{"formula": "Al on the Ru site at the coincidence interface between RuAl(110) and O-terminated α-quartz SiO2(0001)", "case": "ground-state site, one antisite per 1.26 nm² of interface, 10:6 surface-cell match, rotation angle 0°, SiO2 under 1.1% and -1% in-plane strain", "xc": "r2SCAN", "remark": "an idealized interface, with no sites tried inside the SiO2; the partner has distorted; the host has moments that may be an artifact; the interface was relaxed in a higher electronic state", "d_min(Al-O) at the antisite atom [angstrom]": 1.72, "Al antisite Bader charge [e]": 1.97, "volume of the Voronoi polyhedron around the Al antisite atom [Å^3]": 14.0}